First-principles data

Crystal  System  Method  Remark  Molecular adsorption energy (negative if bound) [eV]
bare Cu(111)  HfCl4 adsorbed on a full inhibitor layer of iodoethane (bound by EtI → C2H5* + I*; 2.7 per nm²), 1.48 nm² cell  r2SCAN+rVV10  not checked against measurements; the inhibitors move aside, over an unknown barrier  -0.52
amorphous HfO2 with 6.7 OH per nm²  bis(ethylcyclopentadienyl)ruthenium adsorbed on a full inhibitor layer of 3-hexyne (bound by hexyne + H* → C6H11*; 2.5 per nm²), 1.19 nm² cell  r2SCAN+rVV10  not checked against measurements; one patch of a glass that a learned potential made  -0.78
bare Ru(0001)  dicarbonyl(cyclopentadienyl)cobalt adsorbed, 1.01 nm² cell  optB88-vdW//r2SCAN+rVV10  not checked against measurements  -3.14
a-SiO₂ (4.1 OH/nm²)  bis(cyclopentadienyl)ruthenium adsorbed on a full inhibitor layer of acetic acid (bound by AcOH + OH* → C2H3O2* + H2O; 3.4 per nm²), less one molecule per cell,, lateral cell area: 1.45 nm²  HSE06-D3(BJ)//r2SCAN+rVV10  not checked against measurements; one patch of a glass that a learned potential made; the slab has a lower form  -0.69
pristine TiN(100)  tricarbonyl(trimethylenemethane)ruthenium adsorbed on a full inhibitor layer of acetic acid (bound by AcOH → C2H3O2* + ½ H2; 5.6 per nm²), lateral cell area: 1.78 nm²  r2SCAN+rVV10  not checked against measurements  -0.49
bare W(110)  CF3COOH adsorbed, 1.13 nm² cell  optB88-vdW//r2SCAN+rVV10  not checked against measurements  -2.20
amorphous Si3N4 with 4.3 NH2 and 4.3 NH per nm²  bis(tert-butylimido)bis(dimethylamido)molybdenum adsorbed on a full inhibitor layer of acetylacetone (enol) (bound by Hacac + NH2* → C5H7O2* + NH3; 3.4 per nm²), 1.16 nm² cell  HSE06-D3(BJ)//r2SCAN+rVV10  not checked against measurements; crowded by its periodic images; one patch of a glass that a learned potential made; the slab has a lower form  -0.89
bare Mo(110)  TaCl5 adsorbed on a full inhibitor layer of butanethiol (bound by BuSH → C4H9S* + ½ H2; 5.9 per nm²), 1.54 nm² cell  optB88-vdW//r2SCAN+rVV10  not checked against measurements  -0.83
a-Al₂O₃ (7.2 OH/nm²)  bis(tert-butylimido)bis(dimethylamido)molybdenum adsorbed on a full inhibitor layer of bis(dimethylamino)dimethylsilane (bound by SiMe2(NMe2)2 + H* → SiC4H12N* + C2H7N; 1.8 per nm²), lateral cell area: 1.11 nm²  HSE06-D3(BJ)//r2SCAN+rVV10  not checked against measurements; crowded by its periodic images; one patch of a glass that a learned potential made; the slab has a lower form  -0.76